Within r2SCAN, NiSi in Pnma (MnP-type, b < a < c, uniaxial tension along [011], all other stress components relaxed) (remark: this method missed its lab check; the structure may change to another form before the highest stress; the functionals may not fail in the same way; not well converged with the k-mesh, so an early peak may not be real) is found to have a ratio of the ideal strength to the Young's modulus of 0.069.

adsorbed F2 on alpha-quartz SiO2(0001), 9.7 geminal SiOH/nm² (coverage 0.70 per nm², reacted: split into OHF (with OH from the surface, unbound) and F (on Si), 1 F-F bond opened) was studied in ωB97M-V//r2SCAN+rVV10 (remark: the same calculation in r2SCAN+rVV10 missed its lab check; other products may be lower), where its reactive adsorption energy from the gas (negative if exothermic) equals -1.82 eV.

the perovskite compound CaZrO3 ((111) epitaxial film at a biaxial misfit strain of 0%, P21/c phase) was studied in r2SCAN+rVV10 (remark: not checked against measurements), where its share of O in the valence band edge equals 0.96, its share of Zr in the conduction band edge equals 0.86, its share of O in the conduction band edge equals 0.08 and its share of Ca in the conduction band edge equals 0.06.

Within ωB97M-V/SMD//B3LYP-D4, the fourth transition state in the aqueous cleavage of the Si-N bond of SiF3-NHSi(OH)3 (a cluster model of silicon nitride) by HF with H3O⁺ (3 further explicit waters, etchant at 1 mol/L, its parts already together, associative path; at this point: Si-N breaks and H transfer) is found to have a Si-N Wiberg bond order (bond to the leaving group) of 0.05, an intrinsic atomic orbital charge on the central Si of 2.05 e and an intrinsic atomic orbital charge on the leaving N of -1.04 e.

Within optB88-vdW//r2SCAN+rVV10, the reaction Ru(EtCp)2 → C14H17Ru* + H* (by C-H scission; Ru(EtCp)2 = bis(ethylcyclopentadienyl)ruthenium) at a full inhibitor layer of 1-octanethiol (bound by OctSH → C8H17S* + ½ H2; 6.1 per nm²) on clean copper (111) surface (lateral cell area: 1.48 nm²) (remark: not checked against measurements; a structure isn't fully relaxed; a surface atom is drawn up, over an unknown barrier; from a constrained structure, not a true saddle) is found to have a transition-state energy (relative to the separated reactants) of 8.75 eV, an activation barrier (from the adsorbed state) of 9.40 eV and a shift of the transition-state energy by the inhibitor (inhibited less uninhibited surface, each at its best site) of 8.57 eV.

a 2-atom Pd cluster on hydroxylated α-Al2O3(0001), with 15.3 bridging OH per nm² (unreacted with the surface) was studied in r2SCAN+rVV10 (remark: this method missed its lab check), where its energy of the heaped or upright form less the flat-lying form equals 0.19 eV.

A substitutional Mn impurity (MnAu) in face-centered cubic Au was studied in PBEsol (remark: this method missed its lab check), where its change in formation energy at a hydrostatic volume change of -1.5% equals -40 meV, its change in formation energy at a hydrostatic volume change of +1.5% equals 35 meV, its change in formation energy at -2% biaxial strain in the (111) plane equals -61 meV, its change in formation energy at +2% biaxial strain in the (111) plane equals 6 meV, its change in formation energy at -1% strain under uniaxial stress along [100] equals -4 meV and its change in formation energy at +1% strain under uniaxial stress along [100] equals -1 meV.

Within LDA on r2SCAN+rVV10 geometries, a T-phase (P42/nmc) ZrO2 (101) film with 5 layers of metal ions and vacuum on both sides (indices for (a, b, c) = (3.6, 3.6, 5.2) Å, 3 NH3(ads) per 45 Å² on each side) (remark: not checked against measurements; it may have no barrier to the lower form; only metastable) is found to have a surface energy (mean of both faces, relative to the crystal and free NH3 at 0 K) of 0.15 J/m², an energy relative to the bulk monoclinic (P21/c) phase and free NH3 at 0 K of 98.5 meV per cation and an energy change from the bare film (per NH3 taken up, negative if favorable) of -1.189 eV.

Dichlorobis(cyclopentadienyl)hafnium adsorbed on clean molybdenum (110) surface (surface cell area 1.12 nm², p = 10 Pa) was studied in transition-state theory on r2SCAN+rVV10, where its log10 of the equilibrium fractional coverage by the intact molecule, ignoring reactions (250 °C) equals 0.0.

Within LAK on r2SCAN geometries, an In atom (neighbours O at 2.12, 2.13, 2.19, 2.22 and 2.26 Å; nearest metal Ga at 2.98 Å; 2.14 Å from the defect) at an O vacancy (charge +1; the missing O was bonded to 3 In; nearest metals In at 2.1 Å, In at 2.1 Å, In at 2.1 Å, Ga at 3.5 Å and In at 3.8 Å) in amorphous InGaZnO_x (In/Ga/Zn molar ratio 3/1/1) (remark: not checked against measurements; a learned potential made the glass; the isotropic part lacks core polarization; this form is never the stable one in HSE06) is found to have an isotropic ¹¹⁵In hyperfine coupling of 663 MHz, a principal ¹¹⁵In hyperfine value (smallest in size) of 630 MHz, a principal ¹¹⁵In hyperfine value (middle in size) of 633 MHz and a principal ¹¹⁵In hyperfine value (largest in size) of 725 MHz.

Within ωB97M-V/SMD//B3LYP-D4, the aqueous cleavage of the Si-O bond of Si(CH3)3-OSi(OH)3 (a cluster model of a silylated oxide or low-k film) by acetic acid (explicit solvation by 3 further H2O, 1 mol dm⁻³ etchant, by an associative mechanism) (remark: this method missed its lab check) is found to have an electronic energy of the reactant complex relative to the separated reactants of -53.9 kJ/mol, an electronic energy of the first transition state relative to the separated reactants (Si-O forms and 2 H transfers) of 46.5 kJ/mol, an electronic energy of the intermediate relative to the separated reactants (adduct) of 41.1 kJ/mol, an electronic energy of the second transition state relative to the separated reactants (Si-O breaks and H transfer) of 43.7 kJ/mol and an electronic energy of the product complex relative to the separated reactants of -23.8 kJ/mol.

A C atom (bonded to 3 H and C) of intact adsorbed Pt(MeCp)Me3 on bare C54-TiSi2(001) (coverage 0.64 per nm²) was studied in RPBE ΔSCF on r2SCAN+rVV10 geometries (remark: its lab check passed, but had no case like this; the thin slab distorts; the surface is metastable, as it has a lower form; partly dissociated, with a bond stretched by over 18%; at best metastable, as a reacted form is lower), where its core-level C 1s binding energy (from the Fermi level, calibrated to one measured line) equals 285.14 eV.